When interstitial Pt in amorphous Ti37Al27C36 (relaxed from the largest voids, mean over sites) is calculated with RPBE on r²SCAN geometries (remark: the same calculation in r2SCAN missed its lab check; a learned potential made the glass; an estimate, as the glass settled further at some sites; single hops understate the barrier to diffusion), the solution energy at the easiest hop's saddle (against bulk Pt) is -0.66 eV.
When P migration by the interstitial mechanism in NiSi in Pnma (at rest P takes a site of Si and pushes that atom out, in the fastest direction, along [010]) is calculated with r²SCAN+rVV10 + harmonic transition-state theory on rescaled r²SCAN geometries and vibrations (remark: not checked against measurements; the lowest interstitial has a host atom off its site, which may take a high barrier to reach; in the undisturbed crystal it would dissolve less, bind to vacancies much more strongly and perhaps move faster; one saddle of the network is mostly a move of host atoms, with an assumed prefactor; most of the impurity would be trapped at vacancies, so a measured diffusivity would be lower; reaching this path from the most stable site may cost more), the log10 of the diffusivity in m²/s (100 °C) is -29.2, the log10 of the diffusivity in m²/s (400 °C) is -19.4, the log10 of the diffusivity in m²/s (800 °C) is -14.9, the activation energy of diffusion (Arrhenius slope at 400 °C) is 1.62 eV and the log10 of the diffusion prefactor D0 in m²/s (400 °C) is -7.3.
We ran r²SCAN ΔSCF on HSE06 geometries on a Zr atom (bonded to 5 O at 1.97 to 2.81 Å; 3.9 Å from the defect's centre; 2.3 Å into the amorphous Hf0.5Zr0.5O2 from the interface) at an O vacancy (charge -2; 5.6 Å into the amorphous Hf0.5Zr0.5O2 from the interface) in a stack of amorphous Hf0.5Zr0.5O2 on amorphous SiO2 (remark: atoms' shifts narrowly missed their lab check; one small model of the interface; includes a wider rearrangement of the stack) and found that its core-level Zr 3d binding-energy shift (relative to the same atom without the defect) is -2.04 eV.
When AlI3 adsorbed on the Al/Ni-terminated (110) surface of NiAl precovered with 2.4 dmap per nm² (1.64 nm² cell, dmap: 1-dimethylamino-2-propoxide) is calculated with rev-vdW-DF2 (remark: it may split as it lands; the layer has a lower arrangement that the search missed), the net Bader charge on the adsorbate is -0.13 e, the work function change on adsorption is 0.97 eV and the highest harmonic wavenumber of the adsorbate is 320 cm-1.
We ran HSE06 (partly with r²SCAN force constants) + T-matrix and Boltzmann transport on Si on Zn's site in ZnTe in F-43m (neutral, Si relaxed off the site, like an interstitial beside a vacancy, 1e20 defects/cm³) (remark: the same calculation in r2SCAN missed its lab check) and found that its lattice thermal conductivity at 200 K is 13.1 W/(m K), its lattice thermal conductivity at 400 K is 7.76 W/(m K) and its lattice thermal conductivity at 600 K is 5.40 W/(m K).
We ran rev-vdW-DF2 on the reaction C2H4* → CH2CH* + H* on Si/Ti-terminated Ti5Si3(0001) (remark: this method missed its lab check; the program warned about an electronic state) and found that its activation barrier from the adsorbed reactant is 0.73 eV and its energy of the transition state relative to the gas-phase reactant is -1.22 eV.
We ran G0W0@ωB97X-D3(BJ)//ωB97X-D3(BJ) on gaseous Rh(C2H4) (name: (ethylene)rhodium) (remark: not checked against measurements) and found that its binding energy of occupied level 1 (counted from the highest, with levels of like energy grouped) is 7.0 eV, its binding energy of occupied level 2 (counted from the highest, with levels of like energy grouped) is 7.1 eV, its binding energy of occupied level 3 (counted from the highest, with levels of like energy grouped) is 7.4 eV, its binding energy of occupied level 4 (counted from the highest, with levels of like energy grouped) is 7.8 eV, its binding energy of occupied level 5 (counted from the highest, with levels of like energy grouped) is 8.2 eV and its binding energy of occupied level 6 (counted from the highest, with levels of like energy grouped) is 8.3 eV.
When Sn at the Hf position adjacent to Al at the Hf position in monoclinic hafnium dioxide in P2_1/c (in its lowest form at each charge) is calculated with HSE06 (remark: not checked against measurements), the relaxation volume (charge -3, Fermi level at the valence band top) is 11.5 Å³, the relaxation volume (charge -3, Fermi level at the conduction band bottom) is 11.3 Å³, the slope of the formation energy with tensile biaxial strain in the (001) plane (charge -3, Fermi level at the valence band top) is -175 meV/% and the slope of the formation energy with tensile strain under uniaxial stress along [100] (charge -3, Fermi level at the valence band top) is -199 meV/%.